Computed values

Calculations on NbO4C (space group P42/mnm) with r2SCAN+rVV10 yield an enthalpy of formation of -1.89 eV per atom. Calculations on CuPdMo2 (space group P21) with r²SCAN yield a crystallographic density Dx of 10.38 g cm⁻³, a ΔE vs. competing phases of 24 meV per atom, a cohesive energy (E_coh) of 4.85 eV per atom and a N(EF) of 0.50 per eV per atom. Calculations on Cu2SiTe3 (space group Imm2) with r2SCAN+rVV10 yield a volume of 25.6 Å³ per atom. Calculations on Ag2ScSbO5 (space group P3) with r2SCAN+rVV10 yield a volume of 13.2 Å³ per atom. Calculations on Na2Fe2Al2Mo3O16 (space group R3m) with r2SCAN+U yield a crystallographic density Dx of 3.86 g cm⁻³. With r2SCAN+rVV10, we obtain for MgWSe4 (space group I-4) a volume of 28.8 Å³ per atom. Calculations on Pt4AsS3 (space group P-42m) with r²SCAN yield a shear modulus G of 25 GPa and a Young's modulus E of 71 GPa. Calculations on CuAuO(SeO3) (space group P-1) with r2SCAN+rVV10 yield a crystallographic density Dx of 7.28 g cm⁻³, a ΔE vs. competing phases of 85 meV per atom and a cohesive energy (E_coh) of 3.70 eV per atom. Calculations on V4CoC4 (space group I4/mmm) with r²SCAN yield a crystallographic density Dx of 6.13 g cm⁻³, a cohesive energy (E_coh) of 6.45 eV per atom and a N(EF) of 0.486 per eV per atom. Calculations on cubic MoBaO3 with r²SCAN yield a net magnetization of 0.00 μB/atom. Calculations on SnMgSe (space group P3m1) with r2SCAN+rVV10 yield an enthalpy of formation of -0.80 eV per atom. Calculations on Ru3CrO8 (1 0 0) (space group Cmmm) with r²SCAN yield a surface formation energy of 1.10 J m⁻².